ωB97M-V//r2SCAN+rVV10 run on bulk HfF4 (C2/c), etch reaction HfF4(s) + 3 Htfac(g) → HfF(tfac)3(g) + 3 HF(g) (tfac = trifluoroacetylacetonate) (remark: only r2SCAN+rVV10 has a lab check's verdict) finished: net reaction energy per atom removed = 2.04 eV
RPBE//r2SCAN+rVV10 run on 6-coordinate surface site on α-AlF3(01-12), reaction Al* + 3 F* + 2 Ga(NMe2)3(g) → Al vacancy + AlF(NMe2)2(g) + 2 GaF(NMe2)2(g) at a top Al atom (originally bonded to 6 F), in-plane supercell area: 1.92 nm2 (remark: r2SCAN+rVV10 missed its lab check on which materials etch) finished: net reaction energy per atom removed = 3.60 eV
RPBE//r2SCAN+rVV10 run on fluorinated monoclinic ZrO2(-111), with 18.0 F per nm², reaction Zr* + 4 F* + 3 SiH4(g) → Zr vacancy + ZrH3F(g) + 3 SiH3F(g) at a top Zr atom (originally bonded to 6 F; already out on the surface, 6.4 Å from its lattice site), in a rebuilt form of the surface, 1.33 nm² cell (remark: r2SCAN+rVV10 missed its lab check on which materials etch; the surface has many rebuilt forms, and lower ones may exist; the surface is metastable, as it has a lower form) finished: net reaction energy per atom removed = 4.66 eV